When an ordered alloy with Be on 1 of 8 In sites in InP (space group F-43m) (neutral In7BeP8 cell of symmetry F-43m, in tension along [111], other stresses relaxed) is calculated with r²SCAN, the shortest Be–P bond length at peak stress among bonds present in the unstrained crystal is 2.16 angstrom, the maximum Be–P bond length at peak stress (bonds as defined in the unstrained crystal) is 3.78 angstrom, the shortest In–P bond length at peak stress among bonds present in the unstrained crystal is 2.52 angstrom and the maximum In–P bond length at peak stress (bonds as defined in the unstrained crystal) is 2.96 angstrom.